DFT results

Compound	Symmetry	System	Theory	Remark	Result
Au4Ag3CdIn	P-1	ordered, space group P-1, 100% unlike pairs	DFT (PBEsol)	-	cell volume per atom 17.5 A^3/atom
CdHg2ZnTe4	I-4	(001)-plane biaxial strain: +0.8%	hybrid DFT (HSE06)	-	out-of-plane strain normal to (001) -1.001 %
SnTaO3	C2	(100)-plane biaxial strain: +1.6%	DFT (r2SCAN)	-	lattice constant a 5.273 Å; unit-cell parameter b 9.333 Å; lattice parameter c 7.168 Å; density 6.763 g/cm3; mean NN distance 2.040 Å; smallest first-neighbour distance of tantalum 1.936 Å
CuGaTeS	Cc	-	DFT (PBEsol)	-	theoretical direct gap Eg,dir 0.560 eV
RbScI4O12	C2	-	DFT (PBEsol)	-	cell volume per atom 16.6 A^3/atom
MgAgAlSe3	Cc	-	B1WC	doubtful: it includes the strain energy of another functional's geometry	energy difference ΔE with respect to the Cm arrangement having 71% dissimilar-atom pairs -9.866 meV per atom
monoclinic FeNbO4	P2/c	(001)-plane biaxial strain: -2%	DFT (r2SCAN)	-	directional harmonic mean hole mass ⟨1/mh*⟩⁻¹ 1.426 m₀; largest single-site spin moment (m_max) 4.123 μ_B; elastic strain energy 9.681 meV per atom; half-trace of the in-plane stress tensor (compression negative) -7.022 GPa
EuMg2Ag4	I4/mmm	-	BEEF-vdW	doubtful: it includes the strain energy of another functional's geometry	heat of formation -0.22 eV/atom
In2AlGaSe4	P1	(010)-plane biaxial strain: -1.6%	vdW-DF-C09	-	theoretical direct gap Eg,dir 0.815 eV
Ba6SnO8	Fm-3m	-	rigid-ion Morse (force field)	-	cell volume per atom 20.9 A^3/atom
In2AlPAs2	P3m1	at 6 GPa	PET-OMat-S+D3(BJ) (machine-learned potential)	-	cell volume per atom 23.6 A^3/atom
C10H12N2O8S2	P-1	(001)-plane biaxial strain: +1%	HSE06+D3	-	maximum first-shell H–neighbour separation r_max 1.081 Å
RbK4CuAs2	R-3m	-	DFT (PBEsol)	-	C33 45.68 GPa; C44 2.84 GPa; Hill-averaged Poisson ratio 0.330; polycrystalline longitudinal sound velocity 3.079 km/s; isotropic aggregate VS 1.550 km/s; θD from the mean sound velocity 165.1 K
In2SnS	I-42d	+3% biaxial strain in the (001) plane	DFT (PBEsol)	-	cell volume per atom 31.2 A^3/atom
BaYO6I	P312	-	DFT (r2SCAN)	-	lowest optical-branch frequency at the BZ center (negative for an imaginary mode) 54.53 cm-1
NbOBrI2	C2/m	(010)-plane biaxial strain: +0.5%	rev-vdW-DF2	-	directional harmonic mean hole mass ⟨1/mh*⟩⁻¹ 1.178 m₀; elastic strain energy 0.081 meV per atom; half-trace of the in-plane stress tensor (compression negative) 0.166 GPa